Computed values

[r2SCAN] LiCa3CoO6 in No. 167: energy relative to competing phases = 3 meV per atom
[r²SCAN+rVV10] Ce2BiO6 in No. 139: volume per atom = 13.3 Å³ per atom
[HSE06] Hf2Zr4SiBr12 in P-1: theoretical energy gap = 0.40 eV
[r2SCAN] TlB3O5 in No. 19: formation enthalpy = -2.34 eV per atom